{"compound": "initially bare Au(111), after adsorbing 10.3 F per nm²", "system": "0.87 nm² cell", "method": "r²SCAN+rVV10", "remark": "a rebuilt layer, which a real surface needn't reach; from a provisional projection", "mean ICOHP of the intact back bonds to Au before the modification (lifted surface Au bonded to 2 F of the added atoms) [eV]": -0.74, "mean ICOHP of the intact back bonds to Au after the modification (lifted surface Au bonded to 2 F of the added atoms) [eV]": -0.43}